DFT results

compound & system & method & remark & log10(k_des/s⁻¹) at 200 °C & log10(k_des/s⁻¹) at 300 °C & log10(k_des/s⁻¹) at 400 °C \\
\hline
SiI3OCH(CH2N(CH3)2)(CH3)* on NiSi(010), Ni/Si termination, axis setting b < a < c & - & detailed balance with unit sticking on optB88-vdW//rev-vdW-DF2 & the same calculation in rev-vdW-DF2 missed its lab check on binding energies; the surface itself rearranges & 1.2 & 4.4 & 6.6 \\
AlFI2 on the Al-terminated (110) surface of D0₂₃ ZrAl3 & - & detailed balance with unit sticking on RPBE//rev-vdW-DF2 & the same calculation in rev-vdW-DF2 missed its lab check on binding energies & -0.1 & 3.0 & 5.1 \\
RuAl(110) slab with Al/Ru termination carrying adsorbed Al(CH3CH(CH2)CH3)3 & - & detailed balance with unit sticking on r2SCAN+rVV10//rev-vdW-DF2 & the same calculation in rev-vdW-DF2 missed its lab check on binding energies; the slab's lower magnetic state isn't used & -13.0 & -7.2 & -3.2 \\
Cu(P(CH3)3)(acac) adsorbed on Al/Cu-terminated η2-CuAl(001) (axes b < c < a) & acac: acetylacetonate & detailed balance with unit sticking on rev-vdW-DF2 & this method missed its lab check on binding energies & -15.6 & -9.6 & -5.5 \\